Computed values

IrBiP (P21/c); HSE; volume 19.5 Å³ per atom
MgCu2GeTe4 (#121), pressurized to 6 GPa; MS2; volume 25.4 Å³ per atom
NiAgGaAl (#216); GGA-PBEsol; density of states within about 0.2 eV of the Fermi level 0.256 states/eV per atom; mean Fermi velocity 10.06 10⁵ m/s; shear modulus (Hill average) 24.69 GPa; Young's modulus (Hill average) 69.81 GPa; elastic constant C11 144.4 GPa; elastic constant C12 129.6 GPa
ordered Ba0.5Ca0.5AgTeF (#99); r2SCAN-L; calculated band gap 1.71 eV
CaZrCo2 (#123); r²SCAN; spin polarisation near the Fermi level -16.25 %; largest spin moment on one atom 1.197 μB
Ba2ZrSnO6 (#123); r²SCAN (remark: doubtful); hole mass (harmonic mean over directions) 1.406 m_e
AuGeAs2 (#12), biaxially strained by +3% in the (100) plane; HSE; calculated band gap 0.00 eV
Hf3NbC4 (Cmmm); LDA; formation energy -0.96 eV per atom
ordered BiSbS0.5Se0.5Te2 (#8), under uniaxial strain of +2% in the [001] direction, other dimensions fixed; r2SCAN+D3(BJ); calculated band gap 0.58 eV
In4NP3 (#25); HSE; volume 22.7 Å³ per atom
MnPd2In (Fm-3m), at 10 GPa; LDA (VWN); calculated band gap 0.00 eV
VReS3Se (#156); HSE06+D3(BJ); volume 15.9 Å³ per atom
NbPd2 (#63); r²SCAN; density 10.80 g/cm³; mean distance to the nearest neighbour 2.738 Å; lattice constant a 8.397 Å; lattice constant b 4.887 Å; lattice constant c 4.582 Å; mean distance from the Pd site to its 12 nearest neighbours 2.807 Å
ZrPt2In (#47); HSE; formation energy -0.94 eV per atom
ZrWO4 (Cmmm); WC (remark: doubtful: it includes the strain energy of another functional's geometry); formation energy -2.53 eV per atom
SrYAgSeTe2 (Cmcm); GGA-PBEsol (remark: doubtful); mean electronic relative permittivity 9.439; long-wavelength refractive index (mean over directions) 3.072
AgCu2VSe4 (#111); GGA-PBEsol; calculated band gap 0.65 eV
LaNiO4 (P-1); CHGNet 0.3.0 (machine-learned potential); lowest optical phonon at the zone centre (negative if imaginary) 70.35 cm⁻¹
HfNb2Si2C5 (R3m); optB88-vdW (remark: doubtful: the average over energy may be far from the value at the Fermi level itself, and can even change the other way); density of states within about 0.2 eV of the Fermi level 0.383 states/eV per atom
SrMgAgSn2 (#119), -1.5% strain applied along the [001] axis; r²SCAN (remark: without LO-TO splitting); highest zone-center phonon 241 cm⁻¹
ordered K0.5Rb0.5TlO (#8), biaxially strained by -1.6% in the (010) plane; PBEsol+D3; volume 23.2 Å³ per atom
Hf3MoRu2 (#123); PET-OMAD-S (machine-learned potential); volume 16.9 Å³ per atom
V4SiC2S (P-6m2), on the lattice of Ti4SiC2S; r²SCAN; calculated band gap 0.00 eV
VNbC (#160); PET-OMAD-S (machine-learned potential); volume 12.4 Å³ per atom